Calculated properties

r²SCAN+rVV10 run on cubic GaSb(110)/trigonal TiS₂(0001) finished: work of separation = 0.267 J m-2, shortest interfacial contact distance = 2.36 angstrom, interface dipole = -1.52 eV
r²SCAN+rVV10 with HSE06 band edges run on cubic CdSe(110) deposited on 3R-CuCrO₂(11̄02), coincidence cell 2 finished: valence band discontinuity ΔEv (positive if higher in the film) = 0.0788 eV, conduction band discontinuity ΔEc (positive if higher in the film) = -1.79 eV
r²SCAN+rVV10 with HSE06 band edges run on vertical PtTeS/MoSeTe heterostructure of monolayers (remark: unreliable, as it has next to no gap) finished: conduction band discontinuity ΔEc (positive if higher in the top layer) = -1.48 eV
r²SCAN+rVV10 run on cubic TiIr₃(110)/cubic ZnS(110) (remark: this method failed a lab check: work of separation) finished: work of separation = 2.45 J m-2
r²SCAN+rVV10 with HSE06 band edges run on P42/ncm AuBr(001) on Pbam PbZrO3(001) finished: valence band discontinuity ΔEv (positive if higher in the film) = -0.226 eV, conduction band discontinuity ΔEc (positive if higher in the film) = -1.26 eV
r²SCAN+rVV10 with HSE06 band edges run on cubic NaCl(110) deposited on cubic perovskite KMgH₃(110), coincidence cell 3 finished: valence band discontinuity ΔEv (positive if higher in the film) = -2.75 eV, conduction band discontinuity ΔEc (positive if higher in the film) = 0.315 eV
r²SCAN+rVV10 run on P6/mmm MgB2(10-11) on Fm-3m MgO(100) (remark: this method failed a lab check: work of separation) finished: work of separation = 0.770 J m-2
r²SCAN+rVV10 run on hexagonal ZrB₂(112̄0)/tetragonal Dy₂O₂Te(101) finished: shortest interfacial contact distance = 2.20 angstrom, interface dipole = 2.07 eV
r²SCAN run on Ta₂Cr₃Ge (space group P6₃/mmc, No. 194) finished: bulk modulus = 246 GPa
r²SCAN+rVV10 run on cubic Fe(111)/4H-CdBr₂(0001) [4H polytype] (remark: this method failed a lab check: work of separation) finished: work of separation = 0.605 J m-2
r²SCAN+rVV10 run on cubic TiN(100)/cubic ZrC(100) finished: work of separation = 1.33 J m-2, shortest interfacial contact distance = 2.09 angstrom, work function difference (film minus the substrate) = -1.30 eV
r²SCAN run on Ta₃CoB₅ (space group Amm2, No. 38) (remark: the magnetic order is undecided) finished: largest atomic magnetic moment = 0.73 μ_B, μ0M = 0.00 T, modulus of the electron spin polarization P(EF) = 0.00 %, energy of the lowest non-ferromagnetic order relative to the ferromagnetic state = -3 meV per magnetic atom